DFT results

We ran DFT (r2SCAN) on Ti at the Σ17 (530)[001] STGB in bcc Mo (solute on the Mo site 1.9 Å away from the interface plane, boundary area of 0.87 nm² per solute atom) (remark: this method missed its lab check) and found that its segregation energy from a substitutional site in bulk Mo (negative if bound) is 0.19 eV. We ran DFT (r2SCAN) on Co at the Mo/β-Si3N4 coincidence phase boundary, (110) plane of Mo against (0001) plane of β-Si3N4 (area per solute 1.05 nm², supercell with 15:2 surface cells, rotation angle 19.5°, in-plane strains in Si3N4 of 3.6% and 1.5%) (remark: not checked against measurements; an idealized interface, with no sites tried inside the Si3N4) and found that its segregation energy from a substitutional site in bulk Mo (negative if bound) (most stable site) is -1.20 eV. When tungsten at the coincidence-lattice interface between the (001) faces of Mo and TiN (solute on the most compressed Mo site, one per 0.79 nm², 8:9 cell match, 45° rotation, TiN strain -0.7% and -0.7%) is calculated with DFT (r2SCAN) (remark: not checked against measurements; an idealized interface, with no sites tried inside the TiN), the segregation energy from a substitutional site in bulk Mo (negative if bound) is 0.21 eV. We ran DFT-PBEsol on interfacial Mg in the Mo(110)/Al2O3(0001) coincidence interface (alpha polymorph of Al2O3, Al-terminated) (area per solute 0.77 nm², supercell with 11:4 surface cells, rotation angle 7.1°, in-plane strains in Al2O3 of 2.4% and -3.9%) (remark: not checked against measurements; an idealized interface, with no sites tried inside the Al2O3; the cell's two interfaces act on each other across the thin layer) and found that its segregation energy from a substitutional site in bulk Mo (negative if bound) (most stable site) is -2.09 eV. We ran DFT-PBEsol on Cl at the Mo/TaN coincidence phase boundary, (110) plane of Mo against the Ta-terminated (0001) plane of WC-type TaN (area per solute 1.05 nm², supercell with 15:14 surface cells, rotation angle 0.4°, in-plane strains in TaN of 1.4% and -0.7%) (remark: not checked against measurements; an idealized interface, with no sites tried inside the TaN) and found that its segregation energy from a substitutional site in bulk Mo (negative if bound) (most stable site) is -0.40 eV. When interfacial Nb at coincident Mo(110)/w-AlN(000-1) (N-terminated) (solute on the most compressed Mo site, one per 0.84 nm², 6:5 cell match, 19.5° rotation, AlN strain 1.4% and -0.6%) is calculated with DFT (r2SCAN) (remark: not checked against measurements; an idealized interface, with no sites tried inside the AlN), the segregation energy from a substitutional site in bulk Mo (negative if bound) is -0.24 eV. We ran DFT-PBEsol on Nb segregant at the O-terminated Mo(110)/SiO2(0001) coincidence interface (SiO2 as α-quartz) (area per solute 1.19 nm², supercell with 17:6 surface cells, rotation angle 4.7°, in-plane strains in SiO2 of -0.9% and -4.3%) (remark: not checked against measurements; an idealized interface, with no sites tried inside the SiO2; the partner has distorted) and found that its segregation energy from a substitutional site in bulk Mo (negative if bound) (most stable site) is -0.69 eV.